Simulation summary

- NbCo2 (space group Immm): optB88-vdW magnetic moment 0.51 Bohr magnetons per atom
- AuAlS2 (space group R-3m): DFT-LDA calculated Eg (direct) 1.913 eV
- HfZrO4 (space group P-4m2), under +4.5% shear between [001] and [110]: r2SCAN meta-GGA lowest zone-center optical phonon frequency (negative if imaginary) 93.22 cm-1
- IrNiCu (space group I4mm), at 5 gigapascals: DFT (PBEsol) volume 11.8 Å³ per atom
- SrInP (space group P3m1): DFT (PBEsol) elastic stiffness c13 27.29 GPa, elastic stiffness c33 57.87 GPa, elastic stiffness c44 28.96 GPa, polycrystalline Poisson's ratio ν (Hill average) 0.246, polycrystalline P-wave velocity 4.050 km/s, polycrystalline transverse sound velocity 2.352 km/s
- La2HfZrO7 (space group Cm): HSE06+BSE index of refraction n at a wavelength of 589 nm accounting for electron-hole attraction 1.974
- AuAt (space group F-43m): LDA+SOC volume 34.4 Å³ per atom
- Lu2AlSn3O6 (space group C2/m), on the lattice of Lu2ScSn3O6: HSE06 hybrid DFT electronic density of states near the Fermi level (within about 0.4 eV) 0.113 states/eV per atom